First-principles data

compound	symmetry	functional	IP_HSE06 [eV]	E_vac − EC (HSE06) [eV]
gamma-cuprous bromide (1 1 0) surface	-	HSE06, as a correction to r²SCAN+rVV10	6.21	3.99
CuBaBr3 (1 0 0) surface	P2_1/c	HSE06, as a correction to r²SCAN+rVV10	6.26	2.13